DFT results

Calculations on the Si(111) surface with 2/3 ML of H and 1/3 ML of Br with VASP (HSE06) yield an electron affinity of 4.34 eV.